Computed values

Task: estimate the HLE17 result for MnFeHfSi2 (space group I-4m2).
Answer: net spin moment 0.99 μB/atom

Task: estimate the HSE06+D3(BJ) result for SnTe2 (space group P42/nmc).
Answer: volume 34.1 Å³ per atom

Task: estimate the r²SCAN+D3(BJ) result for an atomically thin sheet of InSb5Se4Te5 (space group Cm, monoclinic) (1-layer) (remark: doubtful).
Answer: valence band maximum below the vacuum level 5.03 eV

Task: estimate the PBEsol result for AgCuIn2Bi2 (space group F222, orthorhombic).
Answer: lowest Γ-point phonon frequency excluding acoustic modes (imaginary reported as negative) 36.79 cm-1

Q: What does r²SCAN+D3(BJ) give for a sheet of FeC6Sn2N6 (space group P-3) (2 layers)?
A: The electron affinity (EA) is 1.54 eV.

Task: estimate the PET-OMat-S (machine-learned potential) result for a V_Ir (q = 0) center (site 3 of 3) in Ca2Ir5B4 (space group Fmmm, orthorhombic) (pure-element reservoirs, 44-atom supercell).
Answer: ΔEf 3.04 eV

Task: estimate the GAM result for ScPdAuAg (space group I-4m2, tetragonal).
Answer: average DOS within approximately ±0.4 eV of the Fermi level 0.449 states/eV per atom

Task: estimate the HSE06 result for P substituting for S (site 1 of 3) in Cd2Zn4S3Se3 (space group P3m1) (1 in 12).
Answer: substitutional energy 2.48 eV

Task: estimate the PBEsol result for Mg2Ga(10-10) (space group R32, rhombohedral) (9.2 Å thin film).
Answer: avg. NN distance rNN 2.860 angstrom, separation of the film's two opposite outermost atomic planes 7.814 angstrom and minimum interatomic distance 2.726 angstrom

Task: estimate the PET-OMat-S (machine-learned potential) result for SrMgAu2Ga2(10-10) (space group P-3m1, trigonal) (15.4 Å thin film).
Answer: specific surface energy 0.92 J/m²

Q: What does MS0 give for Pb substituting for Nb in TaNbW2 (space group F-43m) (1 in 8) (remark: doubtful)?
A: The average DOS within approximately ±0.4 eV of the Fermi level is 0.681 states/eV per atom.

Task: estimate the BEEF-vdW result for MnGaGe (space group P4/nmm).
Answer: average DOS within approximately ±0.4 eV of the Fermi level 0.546 states/eV per atom, spin polarization around the Fermi energy 8.24 % and maximum site-projected spin moment 2.428 μB
In the lab, MnGaGe (P4/nmm) shows an ordered moment of 1.66 μB (Cu2Sb type, for Mn, M(I) site).

Task: estimate the r2SCAN result for the (001) surface of Sc5ZrRu6 (space group Immm) (6.7 Å film).
Answer: avg. NN distance rNN 2.723 angstrom, separation of the film's two opposite outermost atomic planes 4.564 angstrom and minimum interatomic distance 2.688 angstrom

Task: estimate the r²SCAN+SOC result for the (11-20) surface of BaSbAs (space group P3m1) (9.6 Å film).
Answer: average DOS within approximately ±0.2 eV of the Fermi level 0.451 states/eV per atom

Task: estimate the r2SCAN result for TaNb3VN5 (space group Amm2, orthorhombic).
Answer: average DOS within approximately ±0.4 eV of the Fermi level 0.146 states/eV per atom

Task: estimate the PBEsol result for BaCdCu4O6 (space group C2/m) (remark: doubtful: it relaxed to a cell whose proportions differ from the given one's by over 8%).
Answer: formation energy -0.99 eV/atom